Simulation summary

At the r²SCAN+rVV10 level, Nb_1 on Mg(0001) shows a d_min(adatom–Mg) at the lowest-energy adsorption site of 2.80 angstrom, an adatom z coordinate at its ground-state site, with the clean surface's topmost atom at z = 0 of 1.95 angstrom and an adatom spin moment magnitude (Hirshfeld) at the preferred adsorption site of 3.78 Bohr magnetons.